Computed values

GGA-PBEsol run on RaPo [#221] finished: ρ = 8.72 g/cm³, decomposition energy ΔEd (compound minus competing phases) = 78 meV/atom
r²SCAN+U run on Sr2TiVO6 [I4/mmm] finished: ρ = 5.24 g/cm³, decomposition energy ΔEd (compound minus competing phases) = 7 meV/atom
r2SCAN meta-GGA run on Cu₄Hf₃Si₂(213̄0) [#189] finished: surface energy σ = 2.25 J/m^2
r2SCAN meta-GGA run on Hf₁₂Mg₃YC₄N₁₂ [#229] finished: r2SCAN electron-phonon resistivity at 300 K in the lowest-resistivity direction = 17.84 μΩ·cm, resistivity anisotropy ρ_max/ρ_min (r2SCAN) = 1.00, ρph(77 K) from Ziman's formula with r2SCAN = 1.74 μΩ·cm, phonon-limited (1/ρ)(dρ/dT) at T = 300 K from r2SCAN = 0.469 % per K, electron transport lifetime τtr at 300 K (Drude model, r2SCAN) = 11.1 fs, intraband plasma energy at the r2SCAN level = 4.96 eV